We ran PBEsol on Pd2Cd (C2/m) and found that its Debye temperature derived from elastic moduli is 275.9 K.

We ran SevenNet-0 (machine-learned potential) on Cu2Co8In5Ga (I4/mmm) (remark: without LO-TO splitting) and found that its highest optical phonon frequency at Γ is 238 1/cm.

When Si3As4 (P-43m) is calculated with PBEsol, the lowest zone-center optical phonon frequency (negative if imaginary) is 89.25 1/cm.

When F₁₂FeGe₂Mn₃ (C2) is calculated with SCAN+rVV10, the maximum local spin moment is 4.599 μB.